Simulation summary

At the r²SCAN+rVV10 level, the francium silver antimonide Fr5AgSb2 (space group R-3m) shows an energy spacing of the two uppermost valence bands of 0.28 eV.

At the r²SCAN level, Rb2H3PO8Se (space group Pc) shows an energy spacing of the two uppermost valence bands of 0.00 eV.

According to r²SCAN, the cesium bismuth protactinium oxide Cs2BiPaO6 (space group Fm-3m) has an energy spacing of the two uppermost valence bands of 0.00 eV.

At the r²SCAN level, the lanthanum thorium oxide La2Th5O13 (space group R3m) shows an energy spacing of the two uppermost valence bands of 0.13 eV.

At the r²SCAN+rVV10 level, Na2PSe2S (space group C2/m) shows an energy spacing of the two uppermost valence bands of 0.33 eV.

According to r²SCAN+rVV10, the zinc hafnium chloride ZnHfCl6 (space group P-31c) has an energy spacing of the two uppermost valence bands of 0.00 eV.

At the r²SCAN level, Ca3SiP4 (space group Pnma) shows an energy spacing of the two uppermost valence bands of 0.00 eV.

At the r²SCAN level, Sn2Ag3Ge3P6 (space group I-43m) shows an energy spacing of the two uppermost valence bands of 1.15 eV.

According to r²SCAN, the radium strontium fluoride RaSr2F6 (space group I4/mmm) has an energy spacing of the two uppermost valence bands of 0.00 eV.

According to r²SCAN+U, Sr2NiZrO6 (space group Fm-3m) has an energy spacing of the two uppermost valence bands of 0.00 eV.

At the r²SCAN level, lithium tantalate (LiTaO3) (space group Pnma) shows an energy spacing of the two uppermost valence bands of 0.00 eV.

According to r²SCAN+rVV10, the rubidium potassium iodide Rb5KI6 (space group C2/m) has an energy spacing of the two uppermost valence bands of 0.00 eV.

According to r²SCAN+rVV10, C9H16O4 (space group C2/c) has an energy spacing of the two uppermost valence bands of 0.00 eV.

At the r²SCAN level, BeSeO3·H2O (space group P212121) shows an energy spacing of the two uppermost valence bands of 0.00 eV.

At the r²SCAN level, the potassium scandium hafnium sulfide K2Sc2HfS6 (space group C2/m) shows an energy spacing of the two uppermost valence bands of 0.00 eV.

At the r²SCAN level, the rubidium dysprosium copper sulfide Rb2Dy4Cu4S9 (space group C2/m) shows an energy spacing of the two uppermost valence bands of 0.01 eV.